Calculated properties

[r²SCAN] AlCo3Mo2 [Cmmm, #65], at 2 GPa: lattice parameter a = 4.188 Å, unit-cell edge length b = 12.98 Å, unit-cell edge length c = 2.694 Å, crystallographic density D_x = 8.976 g/cm³, average distance from each atom to its closest neighbor = 2.419 Å, d_min(Al–first shell) = 2.322 Å
[PBEsol] Pb4Te2SSe [Cm]: conduction-band effective mass = 0.40 mₑ
[LDA] TiCu2MgTe4 [I-4, #82]: average volume per atom = 27.7 A^3/atom
[LDA] TaMoTiC3 [C2/c, #15] (remark: doubtful: it includes the strain energy of another functional's geometry): ΔE vs. Imm2 order = -0.554 meV atom⁻¹
[LAK] YAsTe [Pnma, #62], +4.5% shear strain between [001] and [100] (remark: doubtful: the cells may differ in a second way, such as a distortion that only some of them made, so their differences needn't come from the stated change): reflectance at 589 nm = 39.88 %, optical constant n at 589 nm = 3.980, 589 nm extinction coefficient = 1.296, optical constant n at 193 nm = 1.406, 193 nm extinction coefficient = 2.171
[HSE06] ordered Al4.5Ga1.5N [P-3m1, #164]: average volume per atom = 15.7 A^3/atom
[r²SCAN] Sn5SiGe6 [P3m1]: computed bandgap = 0.00 eV
[sX-LDA] BiZnMg3CsAs2 [Pmm2, #25]: computed bandgap = 0.74 eV
[MS2] Ir5Sc4Y [P4/mmm, #123], +2.4% biaxial strain in the (001) plane: computed bandgap = 0.00 eV
[AM05] bct tin [I4/mmm, #139]: K_0 = 56 GPa [experiment: bulk modulus 56.65 GPa (body-centered tetragonal, high-pressure phase, extrapolated to zero pressure, diamond anvil XRD)]
[HSE06] BeCu2ZrS4 [I-42m]: computed bandgap = 2.26 eV
[SOGGA] GaCo4Mn3 [P4/mmm, #123]: total magnetic moment per atom = 1.51 μB/atom
[TASK] PrSeCl [P4/nmm]: total magnetic moment per atom = 0.67 μB/atom
[PET-MAD-S 1.6 (machine-learned potential)] BeCd3S2Te2 [Pmm2, #25]: Voigt–Reuss–Hill shear modulus = 19.01 GPa, Young's modulus E in the Hill approximation = 50.84 GPa, Poisson's ratio (Hill) = 0.337, polycrystalline P-wave velocity = 3.866 km/s, v_t (polycrystal) = 1.917 km/s, Debye temperature from elastic constants = 214.3 K
[MACE-MPA-0 (machine-learned potential)] BiCr2IrO8 [Cmmm, #65]: K_0 = 184 GPa
[PET-OMat-S (machine-learned potential)] PbY3B [Pm-3m, #221]: formation energy per atom = -0.45 eV per atom